First-principles data

DFT (r2SCAN) gives the Ce-Au-Zn compound CeAuZn (space group Pnma) a largest sphere-integrated spin magnetic moment of 1.01 μB and an energy of the most stable non-altermagnetic spin configuration with respect to the most stable altermagnetic one of -6.5 meV per magnetic atom.

r2SCAN+rVV10 predicts that C₈H₆AgNO₂ (space group P2₁/c) has a formation energy of -0.16 eV/atom.

hybrid DFT (HSE06) predicts that Na₂LiRuF₆ (sodium lithium ruthenium fluoride) (space group P2₁/c) has a magnitude of the largest Ru magnetic moment within atomic spheres of 0.65 μB.

r2SCAN+U predicts that YVSbO₆ (space group Cc) has a V-projected spin moment magnitude from a calculation with spin-orbit coupling of 0.81 μB and a total spin magnetic moment with spin-orbit coupling of 1.00 μB per formula unit.

DFT (r2SCAN) gives CuAgSb (space group I4/mmm) a real part of the dielectric function at 633 nm of -3.7 and a dielectric loss factor ε″ at 633 nm wavelength of 16.

DFT (r2SCAN) gives the 57Fe Mössbauer spectrum of Fe₃Se₄S₂ (space group Pm) an average isomer shift relative to α-Fe of 0.34 mm/s.

DFT (r2SCAN) predicts that the Sr-Ag-Zn compound SrAgZn₂ (space group Pmn2₁) has a formation energy of -0.22 eV/atom.

r2SCAN+rVV10 predicts that La4BiAsSe2 (space group P2/m) has a stiffness coefficient c46 of 23.1 GPa.